DFT results

## zincite (zinc monoxide), Pt_Zn center, zero charge, 2 unpaired electrons, Pt off-centred, [defect] = 1×10²⁰ /cm³, average over crystal directions
HSE06 (partly with r²SCAN force constants) + T-matrix and Boltzmann transport results
remark: the same calculation in r2SCAN missed its lab check; leaves out scattering by the defect's spin or reorientation
300 K lattice thermal conductivity with phonon MFPs boundary-limited to 20 nm: 8.85 W/(m K)
300 K lattice thermal conductivity with phonon MFPs boundary-limited to 100 nm: 14.5 W/(m K)
300 K lattice thermal conductivity with phonon MFPs boundary-limited to 1000 nm: 19.2 W/(m K)

## substitutional Sn on the Si site near the Si₃N₄ surface covered with SiO₂, at a depth of 1.2 Å in amorphous SiO₂ from interface 2, with 1 N and 3 O nearest neighbors
hybrid DFT (HSE06) results
remark: one site in one model; this method missed its lab check
vertical trap level ET − EV(a-Si₃N₄) for charge 0 → -1: 4.23 eV
E_relax after vertical transition (0 → -1): 1.63 eV
vertical trap level ET − EV(a-Si₃N₄) for charge -1 → 0: 0.97 eV
E_relax after vertical transition (-1 → 0): 1.63 eV
total mass-weighted displacement, 0/-1: 5.1 amu^½ Å

## the aqueous cleavage of the Si-N bond of Si(NH2)3-N(SiH3)2 (a cluster model of silicon nitride) by HF with H3PO4, 3 further explicit waters, etchant at 1 mol/L, its parts already together, associative path
LC-ωPBE-D3(BJ)/SMD//B3LYP-D4 results
remark: this method missed its lab check; the change with temperature is unreliable; probably overstates the barrier, as another protonated group would leave first; rough, as its top isn't a saddle; ωB97M-V's Si-N barriers are far below those from measured etch rates
log10 of the per-bond transition state theory rate in s⁻¹ at 80 °C with 1 M preformed etchant complex: -4.1
log10 of the per-bond transition state theory rate in s⁻¹ at 160 °C with 1 M preformed etchant complex: -1.1

## α-quartz SiO2 in P3221, C on O's site next to interstitial Li, net spin 0 μB at charge +3 and 1 μB at charge +2
hybrid DFT (HSE06) results
remark: the same atoms are lower as another defect; one charge is never the lowest (negative U); the pair isn't bound at some charges; an unsure charge correction; such energies were too low in their lab check
vertical photoluminescence energy for electron capture at charge +3: 4.84 eV
Franck-Condon photoionization energy for electron release from charge +2: 7.79 eV
E_abs for hole photoemission to the valence band from q = +3 (vertical): 2.99 eV

## indium gallium zinc oxide in P2/m, (Zn_Ga–Hf_In) defect complex, Ga and Zn ordered in rows, charge +1, spin 1/2, on the In site with 6 O at a mean 2.19 Å, about Cs symmetry, nucleus: Zn with 4 O at 1.96 to 1.99 Å, part of the defect, 2.64 Å from the atom with the most spin
hybrid DFT (HSE06) results
remark: the isotropic part lacks core polarization
⁶⁷Zn A-tensor principal value closest to zero: -9.79 MHz
principal component of A(⁶⁷Zn) with the second-largest absolute value: -13.1 MHz
principal component of A(⁶⁷Zn) with the largest absolute value: -13.4 MHz

## amorphous In-Ga-Zn oxide (In:Ga:Zn = 5:1:6), nearest metal to an H on metal at interstitial H (charge -1)
DFT (r2SCAN) results
remark: such values missed their lab check, which had only other elements; a learned potential made the glass; some sites include a lasting rearrangement of the glass; most sites probably have a lower form
site-averaged magnitude of C_Q for ¹¹⁵In (9 sites with In in that position): 205 MHz
unsigned quadrupolar coupling C_Q of the ¹¹⁵In nucleus, lowest value among 9 sites where the species is In: 165 MHz
¹¹⁵In C_Q magnitude (max. of 9 In sites): 250 MHz
variability (1 SD) in the magnitude of the ¹¹⁵In QCC (C_Q) across 9 In-occupied sites: 30 MHz

## the reaction RuF5* + Al* → RuF4* + AlF* on Al/Ru-terminated RuAl(110)
harmonic transition-state theory on optB88-vdW//rev-vdW-DF2 results
remark: the same calculation in rev-vdW-DF2 missed its lab check on barriers
log10 of the forward rate constant in s⁻¹ at 200 °C, per site at unit coverages: 13.0
log10 of the forward rate constant in s⁻¹ at 300 °C, per site at unit coverages: 13.1
log10 of the forward rate constant in s⁻¹ at 400 °C, per site at unit coverages: 13.1
log10 of the backward rate constant in site⁻¹ s⁻¹ at 300 °C and unit coverages: -5.7

## the aqueous cleavage of the Si-C bond of SiH-CH2 at a corner of the cage Si4(CH2)6, whose other corners bear H (a cluster model of SiC) by HF2⁻, 3 further explicit waters, etchant at 1 mol/L, direct path with no adduct
PBE0-D3(BJ)/SMD//B3LYP-D4 results
remark: this method missed its lab check; the change with temperature is unreliable
log10 of the Eyring rate constant per bond (s⁻¹) at 80 °C and 1 M etchant: -13.3